First-principles data

When CaCo2Si2 (I4/mmm) is calculated with r2SCAN meta-GGA, the phonon-limited resistivity at 300 K along the best direction in r2SCAN is 8.43 μΩ cm, the ratio of the highest to the lowest resistivity by direction in r2SCAN is 1.68, the phonon-limited resistivity at 77 K by Ziman's formula in r2SCAN is 1.06 μΩ cm, the rise of the phonon-limited resistivity with temperature at 300 K in r2SCAN is 0.41 % per K, the Drude lifetime of the electrons at 300 K in r2SCAN is 24.9 fs and the plasma energy in r2SCAN is 4.12 eV.

We ran r2SCAN meta-GGA on full-Heusler Ru2TiAl and found that its phonon-limited resistivity at 300 K along the best direction in r2SCAN is 23.12 μΩ cm, its ratio of the highest to the lowest resistivity by direction in r2SCAN is 1, its phonon-limited resistivity at 77 K by Ziman's formula in r2SCAN is 2.65 μΩ cm, its rise of the phonon-limited resistivity with temperature at 300 K in r2SCAN is 0.38 % per K, its Drude lifetime of the electrons at 300 K is 8.9 fs and its plasma energy in r2SCAN is 4.87 eV.